crystal & space group & method & remark & mixing enthalpy with respect to P4/nmm PtNiGe and P4/nmm PtPdGe [meV per atom] \\
\hline
Pt$_{4}$NiPd$_{3}$Ge$_{4}$ & I-42m, #121 & PET-OMat-S (machine-learned potential) & doubtful: the cell and its end members may not have kept one structure & 9.372 \\